Relaxed structures from a DFT study of the In vacancy at the P core of the 30° Shockley partial in InP (F-43m)

They can include metastable forms and reference structures, such as a clean host or a free molecule. Learned potentials proposed many of the starting structures, and made any amorphous part.

The defect in the dipole's cell (In287P288, charge -1), relaxed in r2SCAN:
575
Lattice="22.3452 -20.4671 0.9988 21.172 20.4671 -0.9253 0 0 16.707" pbc="T T T"
P 13.013 9.814 -0.408
In 27.546 7.207 -0.253
P 27.507 9.76 -0.251
In 15.44 10.646 -0.276
In 29.904 10.632 -0.331
P 17.88 6.378 -0.231
P 25.137 6.363 -0.195
In 20.301 7.218 -0.194
P 20.277 9.774 -0.207
In 22.691 10.619 -0.201
P 15.476 13.207 -0.249
P 22.696 13.175 -0.16
In 25.105 14.019 -0.194
In 17.902 14.052 -0.171
In 25.211 3.809 -0.137
P 17.986 16.609 -0.078
P 25.123 16.572 -0.101
In 20.417 17.471 -0.061
P 13.309 -0.477 0.044
In 27.993 -2.979 0.231
In 13.443 -3.054 0.261
P 30.531 -7.216 0.389
P 32.982 -3.73 0.366
In 11.121 -6.49 0.496
In 32.952 -6.31 0.481
P 11.094 -3.959 0.521
P 8.714 -7.3 0.638
In 6.353 -3.079 0.765
In 35.427 -2.919 0.848
P 6.847 -0.557 0.84
In 4.4 0.473 0.805
P 43.016 -0.44 1.083
In 40.617 0.427 1.165
P 4.517 3.002 1.233
In 6.97 3.882 1.242
P 35.639 -0.388 1.282
P 6.936 6.435 1.447
In 35.937 3.891 1.521
P 35.971 6.444 1.562
In 9.368 7.235 1.607
P 11.848 2.954 1.7
P 33.532 3.125 1.69
In 31.147 7.276 1.707
P 31.127 9.82 1.739
In 11.8 10.693 1.662
In 14.259 3.828 1.842
P 14.237 6.388 1.76
P 28.761 6.376 1.83
In 16.659 7.23 1.849
P 16.654 9.79 1.822
In 26.3 10.601 1.845
P 19.158 2.968 1.944
In 28.826 3.818 1.888
P 21.511 6.364 1.901
In 23.925 7.207 1.893
P 23.89 9.761 1.885
In 19.074 10.637 1.881
P 19.099 13.197 1.921
P 26.284 13.15 1.888
In 21.516 14.054 1.937
P 9.824 -0.685 2.012
P 31.271 -0.449 1.975
P 26.423 2.963 1.955
In 21.577 3.809 1.962
P 21.588 16.614 2.031
In 24.002 17.495 1.999
P 16.862 -0.431 2.131
P 24.163 -0.446 2.1
In 12.091 0.443 2.103
In 19.283 0.417 2.099
In 26.568 0.41 2.066
In 21.977 -16.631 2.247
P 19.56 -17.479 2.299
P 22.023 -14.068 2.339
In 24.445 -13.224 2.339
In 21.989 -6.398 2.338
P 21.915 -3.841 2.255
In 17.053 -2.986 2.278
In 24.331 -2.997 2.265
In 33.521 0.658 2.332
In 17.205 -13.192 2.402
P 24.451 -10.659 2.375
P 17.198 -10.636 2.432
In 19.609 -9.796 2.379
In 26.87 -9.806 2.42
P 19.575 -7.238 2.357
P 26.855 -7.244 2.385
In 14.722 -6.393 2.445
P 14.651 -3.831 2.378
P 29.231 -3.833 2.353
In 31.654 -2.946 2.391
In 29.277 -6.39 2.458
P 31.735 -10.656 2.562
In 12.361 -9.801 2.568
P 12.324 -7.246 2.605
P 34.17 -7.199 2.598
In 9.926 -3.157 2.643
In 7.516 -6.493 2.753
In 36.606 -6.386 2.827
P 7.529 -3.961 2.826
P 36.672 -3.828 2.918
In 39.123 -3 3.014
P 3.175 -0.417 2.958
In 0.734 0.421 3.096
In 7.784 0.454 3.067
P 39.398 -0.451 3.228
In 37.004 0.382 3.35
P 8.106 2.978 3.423
P 37.114 2.968 3.573
P 10.579 6.321 3.725
In 34.774 7.277 3.668
In 10.565 3.729 3.754
In 32.386 3.98 3.807
P 32.348 6.507 3.799
In 12.989 7.221 3.83
P 13.006 9.797 3.769
In 29.923 10.625 3.847
P 17.879 6.372 3.948
In 27.551 7.22 3.92
P 27.517 9.772 3.925
In 15.43 10.644 3.9
P 15.46 13.208 3.928
P 15.506 2.971 3.957
P 30.039 2.964 3.963
In 17.932 3.815 4.02
In 25.208 3.811 4.034
P 25.144 6.366 3.978
In 20.299 7.218 3.985
P 20.28 9.776 3.97
In 22.695 10.627 3.977
P 22.706 13.185 4.018
In 25.114 14.042 3.986
In 17.887 14.051 4.009
In 30.125 0.385 4.103
P 22.802 2.963 4.056
P 17.958 16.609 4.111
P 25.17 16.602 4.071
In 20.382 17.477 4.122
P 27.731 -0.452 4.191
P 20.543 -0.441 4.172
In 15.608 0.423 4.207
In 22.946 0.41 4.17
P 23.182 -17.485 4.329
In 25.61 -16.639 4.318
In 20.694 -2.993 4.332
P 13.174 -0.437 4.303
In 18.339 -16.628 4.395
P 25.65 -14.071 4.431
In 20.809 -13.214 4.43
P 23.203 -7.247 4.435
In 18.361 -6.394 4.444
P 18.287 -3.837 4.361
P 25.556 -3.846 4.373
In 27.978 -2.994 4.415
P 18.396 -14.063 4.477
In 28.063 -13.192 4.516
P 20.813 -10.651 4.465
P 28.091 -10.628 4.528
In 15.992 -9.794 4.529
In 23.231 -9.808 4.458
P 15.956 -7.24 4.514
In 25.623 -6.403 4.462
P 32.996 -3.717 4.541
In 13.452 -2.985 4.476
P 13.591 -10.645 4.626
In 30.52 -9.781 4.629
P 30.534 -7.207 4.567
In 11.114 -6.406 4.715
In 32.955 -6.301 4.657
P 8.732 -7.298 4.824
P 11.073 -3.834 4.792
In 6.416 -3.033 4.936
In 35.467 -2.961 5.017
P 6.66 -0.472 5.137
In 4.258 0.427 5.145
In 33.606 0.652 5.131
P 42.965 -0.431 5.235
In 40.558 0.427 5.345
P 4.449 2.982 5.427
P 35.859 -0.463 5.482
In 6.88 3.841 5.501
P 6.928 6.402 5.609
In 35.963 3.902 5.68
P 35.977 6.455 5.749
In 9.361 7.219 5.782
In 11.793 10.685 5.835
P 11.831 2.888 5.918
P 33.576 3.103 5.864
P 14.223 6.364 5.939
In 31.142 7.278 5.908
P 31.131 9.816 5.925
In 14.256 3.798 6.023
In 28.813 3.82 6.03
P 28.756 6.378 6.002
In 16.649 7.218 6.022
P 16.645 9.78 5.995
In 26.306 10.611 6.02
P 19.181 2.974 6.116
P 26.413 2.963 6.127
In 21.594 3.817 6.138
P 21.521 6.371 6.076
In 23.934 7.214 6.066
P 23.897 9.768 6.061
In 19.067 10.627 6.055
P 19.09 13.185 6.093
P 26.292 13.162 6.064
In 21.505 14.044 6.111
P 16.949 -0.437 6.241
P 31.474 -0.377 6.179
In 19.343 0.423 6.244
P 21.567 16.601 6.196
In 23.978 17.472 6.17
P 24.135 -0.449 6.282
In 26.529 0.409 6.262
In 21.957 -16.626 6.421
P 21.905 -3.842 6.437
In 17.085 -2.989 6.449
In 24.322 -2.999 6.445
P 19.541 -17.479 6.472
P 22.014 -14.064 6.512
In 24.432 -13.214 6.516
P 24.45 -10.65 6.55
P 19.568 -7.236 6.54
In 21.983 -6.399 6.518
P 14.697 -3.857 6.534
P 29.258 -3.808 6.527
In 12.071 0.389 6.515
In 17.211 -13.186 6.579
P 17.196 -10.629 6.617
In 19.608 -9.794 6.559
In 26.868 -9.791 6.607
P 26.862 -7.229 6.565
In 14.749 -6.413 6.613
In 29.288 -6.371 6.636
In 31.684 -2.902 6.568
P 31.728 -10.671 6.735
In 12.376 -9.84 6.727
P 12.362 -7.297 6.744
P 34.163 -7.207 6.774
In 7.524 -6.473 6.924
In 36.598 -6.392 7.015
P 7.519 -3.932 7.02
In 9.91 -3.119 6.981
P 36.655 -3.835 7.125
In 39.097 -2.982 7.203
P 2.989 -0.434 7.194
In 0.608 0.433 7.281
In 7.669 0.459 7.305
P 39.354 -0.431 7.442
In 36.955 0.458 7.598
P 8.081 2.978 7.615
P 9.919 -0.636 7.75
P 37.117 3.016 7.762
In 10.546 3.754 7.929
P 10.57 6.335 7.903
In 34.763 7.287 7.858
P 13.002 9.799 7.944
In 32.373 3.894 7.957
P 32.358 6.447 7.97
In 12.988 7.225 8.003
In 29.909 10.626 8.02
P 15.55 2.982 8.129
P 30.002 2.997 8.13
P 17.891 6.39 8.121
In 27.549 7.209 8.099
P 20.281 9.781 8.146
P 27.512 9.762 8.099
In 15.43 10.637 8.075
P 15.465 13.198 8.104
In 30.175 0.449 8.209
P 22.807 2.964 8.238
In 17.963 3.838 8.188
In 25.215 3.813 8.215
P 25.141 6.366 8.157
In 20.31 7.227 8.159
In 22.696 10.626 8.153
P 22.696 13.18 8.193
In 17.889 14.047 8.183
In 25.103 14.032 8.162
P 25.127 16.582 8.245
P 27.776 -0.434 8.338
In 15.842 0.447 8.345
P 17.962 16.604 8.276
In 20.386 17.473 8.3
P 13.513 -0.487 8.431
P 20.534 -0.437 8.363
In 22.938 0.41 8.361
P 23.147 -17.477 8.508
In 25.571 -16.618 8.514
P 25.566 -3.836 8.548
In 20.687 -2.99 8.518
In 18.353 -16.619 8.581
P 25.636 -14.058 8.609
In 20.813 -13.211 8.612
P 20.819 -10.649 8.642
In 23.235 -9.806 8.639
P 23.209 -7.244 8.61
In 18.352 -6.392 8.631
In 25.627 -6.394 8.64
P 18.277 -3.834 8.557
In 13.527 -3.04 8.647
In 27.989 -2.978 8.584
P 18.401 -14.056 8.656
In 28.063 -13.217 8.696
P 28.09 -10.648 8.702
In 15.98 -9.792 8.716
P 15.942 -7.233 8.714
P 30.529 -7.218 8.744
P 32.981 -3.731 8.721
P 13.568 -10.621 8.835
In 30.515 -9.793 8.805
In 32.95 -6.312 8.835
In 11.169 -6.563 8.875
P 11.214 -4.049 8.917
P 8.738 -7.306 8.988
In 6.347 -3.016 9.11
In 35.427 -2.918 9.202
P 6.398 -0.461 9.271
In 4.068 0.45 9.353
P 42.977 -0.438 9.466
In 40.587 0.427 9.526
P 35.648 -0.387 9.631
P 4.417 2.991 9.605
In 6.87 3.815 9.722
P 6.921 6.383 9.795
In 35.94 3.888 9.877
P 35.975 6.441 9.925
P 9.948 -0.623 9.996
P 11.891 2.951 10.049
P 33.534 3.124 10.046
In 9.351 7.213 9.971
In 11.79 10.682 10.014
P 14.242 6.396 10.109
In 31.15 7.281 10.062
P 31.131 9.825 10.095
In 14.299 3.841 10.183
In 28.827 3.821 10.242
P 28.764 6.38 10.183
In 16.665 7.237 10.198
In 23.936 7.218 10.246
P 16.652 9.793 10.174
P 23.902 9.772 10.237
In 19.072 10.637 10.233
In 26.312 10.617 10.195
P 26.304 13.166 10.23
P 31.272 -0.448 10.329
P 19.181 2.977 10.298
P 26.425 2.966 10.309
In 21.594 3.822 10.316
P 21.523 6.375 10.253
P 19.091 13.193 10.273
In 21.507 14.046 10.291
In 12.217 0.437 10.399
In 26.568 0.413 10.421
P 21.562 16.601 10.378
In 23.972 17.476 10.353
P 16.971 -0.434 10.474
P 24.163 -0.441 10.457
In 19.363 0.428 10.458
In 21.956 -16.622 10.616
P 21.917 -3.839 10.612
In 24.332 -2.992 10.62
P 19.544 -17.479 10.656
P 22.015 -14.061 10.696
In 24.435 -13.22 10.712
P 24.448 -10.655 10.732
In 19.611 -9.798 10.735
P 19.576 -7.239 10.715
P 26.853 -7.246 10.741
In 21.99 -6.397 10.693
P 29.23 -3.832 10.706
In 17.075 -2.989 10.652
In 31.653 -2.947 10.745
In 33.526 0.655 10.684
In 17.209 -13.193 10.758
P 17.2 -10.637 10.789
In 26.869 -9.809 10.785
In 14.726 -6.397 10.812
In 29.275 -6.39 10.812
P 14.674 -3.839 10.779
P 31.724 -10.675 10.914
In 9.958 -3.07 10.903
In 12.361 -9.784 10.953
P 12.322 -7.226 11.029
P 34.163 -7.209 10.951
In 7.53 -6.446 11.077
P 7.564 -3.913 11.131
In 36.599 -6.391 11.181
P 36.665 -3.832 11.274
In 7.761 0.341 11.291
In 39.116 -3.002 11.376
P 3.016 -0.442 11.477
In 0.635 0.432 11.525
P 39.394 -0.454 11.601
In 37.001 0.378 11.711
P 8.111 2.887 11.781
P 37.113 2.963 11.931
In 34.774 7.281 12.029
In 10.538 3.73 12.053
P 10.574 6.32 12.078
P 13.003 9.798 12.122
In 32.387 3.982 12.161
P 32.349 6.511 12.154
In 12.984 7.224 12.174
In 29.928 10.659 12.191
P 15.525 2.989 12.313
P 30.039 2.967 12.317
P 17.888 6.383 12.298
P 25.149 6.373 12.332
In 20.308 7.224 12.336
In 27.557 7.232 12.272
P 20.283 9.779 12.321
P 27.525 9.786 12.276
In 15.429 10.645 12.253
In 22.698 10.627 12.328
P 15.459 13.208 12.282
In 25.123 14.038 12.33
P 22.807 2.967 12.414
In 17.953 3.829 12.37
In 25.213 3.818 12.39
P 22.711 13.182 12.365
In 17.886 14.048 12.365
P 25.183 16.585 12.391
P 27.731 -0.45 12.546
In 15.735 0.445 12.515
In 22.96 0.416 12.538
In 30.125 0.388 12.456
P 17.958 16.606 12.469
In 20.385 17.468 12.484
P 13.313 -0.444 12.552
P 20.561 -0.437 12.555
P 23.161 -17.475 12.695
In 25.599 -16.638 12.726
P 18.301 -3.84 12.732
P 25.557 -3.844 12.728
In 20.706 -2.991 12.694
In 18.335 -16.629 12.757
P 18.397 -14.064 12.835
P 25.645 -14.07 12.799
In 20.809 -13.214 12.793
P 20.815 -10.651 12.822
In 23.232 -9.807 12.818
P 23.205 -7.246 12.79
In 18.366 -6.397 12.806
In 25.624 -6.4 12.817
In 13.393 -3.006 12.847
In 27.979 -2.992 12.769
In 28.075 -13.231 12.893
P 28.095 -10.656 12.88
In 15.997 -9.794 12.889
P 15.96 -7.241 12.881
P 30.532 -7.214 12.919
P 32.994 -3.721 12.894
P 13.593 -10.639 12.998
In 30.516 -9.79 12.984
In 32.953 -6.305 13.011
In 11.064 -6.241 13.091
P 8.727 -7.26 13.162
P 10.943 -3.624 13.203
In 6.396 -2.93 13.201
In 35.465 -2.964 13.375
P 6.92 -0.489 13.538
In 4.509 0.364 13.468
In 33.605 0.65 13.485
P 42.932 -0.442 13.661
In 40.539 0.428 13.734
P 35.855 -0.466 13.842
P 4.514 2.944 13.767
In 6.982 3.725 13.982
In 35.962 3.898 14.035
P 6.949 6.336 13.963
P 35.98 6.449 14.102
In 9.352 7.213 14.147
P 33.574 3.101 14.217
In 11.792 10.686 14.191
P 11.803 3.004 14.274
P 14.23 6.4 14.29
In 31.141 7.294 14.259
P 16.651 9.79 14.348
P 31.124 9.836 14.274
In 28.815 3.827 14.384
In 14.275 3.85 14.371
P 21.516 6.367 14.431
P 28.757 6.385 14.355
In 16.662 7.231 14.374
In 23.93 7.207 14.421
P 23.89 9.759 14.414
In 19.074 10.633 14.407
In 26.298 10.598 14.373
P 26.277 13.142 14.415
P 19.102 13.19 14.445
P 31.473 -0.378 14.531
P 19.173 2.972 14.475
P 26.415 2.966 14.482
In 21.589 3.813 14.494
In 21.519 14.047 14.459
P 21.602 16.603 14.545
In 24.026 17.466 14.498
P 16.925 -0.434 14.623
P 24.138 -0.447 14.649
In 19.331 0.421 14.619
In 26.532 0.412 14.621
In 12.43 0.612 14.647
P 19.538 -17.478 14.833
In 21.957 -16.626 14.79
P 21.914 -3.841 14.797
In 17.072 -2.989 14.801
In 24.328 -2.997 14.802
P 22.016 -14.064 14.874
In 17.213 -13.188 14.935
In 24.438 -13.216 14.886
P 24.453 -10.651 14.907
In 19.612 -9.796 14.916
P 19.575 -7.238 14.898
P 26.865 -7.234 14.915
In 21.988 -6.398 14.874
P 14.676 -3.85 14.889
P 29.258 -3.81 14.879
In 31.683 -2.903 14.921
P 17.201 -10.632 14.973
In 26.874 -9.797 14.955
In 14.735 -6.408 14.967
In 29.289 -6.373 14.987
P 31.73 -10.674 15.086
In 12.357 -9.791 15.072
P 12.326 -7.234 15.081
P 34.164 -7.206 15.127
In 7.505 -6.485 15.269
P 7.393 -3.969 15.32
In 36.6 -6.393 15.371
P 36.658 -3.836 15.481
In 9.622 -2.825 15.486
P 3.118 -0.445 15.499
In 39.101 -2.986 15.562
In 0.714 0.428 15.634
P 39.339 -0.435 15.818
In 36.944 0.459 15.961
P 8.126 2.75 16.037
P 37.116 3.015 16.118
In 34.76 7.29 16.199
In 10.417 3.773 16.317
In 32.371 3.897 16.308
P 10.591 6.357 16.256
P 32.355 6.451 16.318
In 12.993 7.243 16.366
P 15.513 2.974 16.485
P 30.001 2.998 16.482
In 17.938 3.823 16.543
In 30.178 0.451 16.562
P 22.801 2.961 16.594
P 8.966 -0.429 16.674
P 20.513 -0.438 16.735
P 27.781 -0.435 16.693
In 15.724 0.426 16.698
In 22.923 0.408 16.723
In 25.63 -16.649 16.841
P 23.189 -17.48 16.856
In 18.352 -16.619 16.939
P 18.272 -3.832 16.904
P 25.571 -3.838 16.902
In 20.684 -2.991 16.87
P 18.402 -14.057 17.012
P 25.661 -14.078 16.96
In 20.814 -13.212 16.969
In 28.089 -13.223 17.026
P 20.822 -10.65 16.999
P 28.096 -10.65 17.048
In 23.238 -9.805 16.993
P 23.213 -7.244 16.965
In 18.35 -6.391 16.981
In 25.631 -6.396 16.991
In 15.979 -9.791 17.064
P 15.941 -7.233 17.059
P 13.566 -10.618 17.159
In 30.52 -9.791 17.155
